Computed values

Calculations on Hf(HN(CH3)2)(N(CH3)2)2CpN adsorbed on Hf/N-terminated HfN(100) with r2SCAN+rVV10//rev-vdW-DF2 (remark: the same calculation in rev-vdW-DF2 missed its lab check; the program warned about an electronic state) yield an E_f (vs. Hf(s), CH₄(g), NH₃(g), H₂(g)) of 5.85 eV.
Calculations on the O₂ interstitial in amorphous In-Zn oxide with a cation ratio of In:Zn = 1:3 (at a site beside a void where it rests at charge -1 as a superoxide ion, with O bonded to Zn at 2.15 Å, Zn at 2.31 Å, and O bonded to Zn at 2.06 Å, Zn at 2.21 Å, Fermi level at the conduction band minimum, against O2 gas) with DD-PBE0 (remark: a learned potential made the glass; not checked against measurements, and a related check on crystals missed; without dispersion; one site in one model) yield a charged-state formation energy (q = -1) of 0.30 eV and a charged-state formation energy (q = -2) of -0.31 eV.